Simulation summary

We ran AM05 on a (11-20)-oriented surface of PdAu2 (R-3m, no. 166) (8.5 Å thin film) and found that its work function Φ is 4.91 eV.
We ran r2SCANh on Al at the Sb position in SnSb2Te4 (R-3m, no. 166) (1 in every 8 substituted) and found that its computed maximum gap around the Fermi energy is 0.827 eV and its computed gap between the highest occupied and lowest unoccupied levels is 0.827 eV.
When Sr4Al3Ga3 (Amm2) is calculated with hybrid DFT (HSE06), the computed E_g is 0.00 eV.
When Ca3Sn (P63/m, no. 176) is calculated with DFT (PBEsol), the min. optical phonon freq. at Γ (imag. as negative) is 55.66 cm-1.
When Ge substituting for Sb in Hf3Ti7Ga3Sb3 (P-62m) (1 in 6) is calculated with DFT (PBEsol), the DOS near E_F (about ±0.4 eV) is 0.739 states/eV per atom.
We ran DFT (r2SCAN) on a neutral O vacancy (site 3 of 3) in Sr2ZrTaO6 (P-1, no. 2) (30-atom simulation cell) and found that its DOS near E_F (about ±0.4 eV) is 0.268 states/eV per atom.
We ran WC on a (010)-oriented surface of Rh5Cu (C2/m, no. 12) (7.5 Å thin film) and found that its DOS near E_F (about ±0.2 eV) is 1.793 states/eV per atom.
We ran r2SCAN+SOC on a (10-10)-oriented surface of Ti2NbRu6Al3 (P-3m1, no. 164) (3.7 Å thin film) and found that its DOS near E_F (about ±0.2 eV) is 0.831 states/eV per atom.
We ran OFR2 on Ag2Cu5 (I4/mmm, no. 139) and found that its computed E_g is 0.00 eV.
As measured, Al2O3 (phase not stated) has an electron affinity of 1.92 eV. We ran revTPSS on the (100) surface of θ-Al2O3 (C2/m) (11.5 Å film) and found that its EA is 2.25 eV.
We ran HSE03 on a (010)-oriented surface of AuAlS2 (P2/c, no. 13) (3.5 Å thin film) and found that its EA is 3.21 eV.
We ran MS-B86bl on W at the Ti position (next to 8 Al and 4 Ti) in Ti3AgAl4 (P2/m, no. 10) (with 16.7% tungsten) and found that its DOS near E_F (about ±0.4 eV) is 0.596 states/eV per atom.
We ran DFT (LDA) on In3GaSe4 (Cm) (remark: doubtful: the gap is so narrow that the bands may be inverted) and found that its directionally averaged hole effective mass (harmonic mean) is 0.089 m_0.
When Nb4Mn3Fe (Pmmm, no. 47) is calculated with DFT (PBEsol), the DOS near E_F (about ±0.4 eV) is 0.718 states/eV per atom, the spin polarization ratio near the Fermi energy is 22.58 % and the maximum local spin moment is 0.846 μ_B.
When Rh4As4Te3Se (R3) is calculated with DFT (PBEsol), the directionally averaged hole effective mass (harmonic mean) is 0.286 m_0, the polycrystalline shear modulus in the Voigt-Reuss-Hill approximation is 81.56 GPa, the Young's modulus E in the Hill approximation is 204.9 GPa, the maximum zone-centre vibrational frequency of the computational cell is 260.7 cm-1, the enthalpy of mixing ΔH_mix from the P213 end members RhAsTe and RhAsSe is 17.16 meV atom⁻¹ and the ν (Hill average) is 0.256.
We ran DFT (LDA) on V5Cr (Cmmm, no. 65) and found that its computed E_g is 0.00 eV.